Compound, System, Theory, Remark, Result
"InGaZnO4 (amorphous, low density, 4.75 g/cm³)", "O atom (bonded to 1 In, 1 Ga and 2 Zn; 3.20 Å from the defect) at an O vacancy (charge +2; the missing O was bonded to 3 In and 1 Ga; nearest metals In at 2.4 Å, In at 2.6 Å, Ga at 2.7 Å, In at 3.0 Å and Zn at 3.6 Å)", r2SCAN meta-GGA, "not checked against measurements; a learned potential made the glass; the structure isn't a minimum in HSE06; includes a lasting rearrangement of the glass; without the cell's charged background, about 0.2 eV higher per unit of positive charge; with the core hole its sign may differ", initial-state O 1s binding-energy shift (relative to its element's mean in the defect-free film) 0.10 eV; initial-state O 1s binding-energy shift (relative to the same atom without the defect) -0.11 eV
Hf0.5Zr0.5O2 in the tetragonal P42/nmc phase with 6.25% scandium and 3.12% tungsten substitution on the cation sublattice, "zero stress, one Zr15Hf14Sc2WO64 special quasirandom structure (SQS)", r2SCAN+rVV10, -, density 8.063 g/cm³; effective polar phonon frequency 193 cm-1
free pair of neutral copper and molybdenum atoms, lowest unrestricted SCF solution located, scalar-relativistic r2SCAN, -, expectation value of S² (2.2 Å apart) 8.84
monoclinic Ga2O3, "Hg at the Ga position, Ga site, CN = 6 (O), d_avg = 2.00 Å, M = 2 μB (q = +1), 1 μB (q = 0)", HISS, "the host also self-traps holes; such barriers missed their lab check, and real ones can be far lower", classical capture barrier from the configuration-coordinate curves (hole capture at charge 0) 0.13 eV; Marcus capture barrier (hole capture at charge 0) 0.10 eV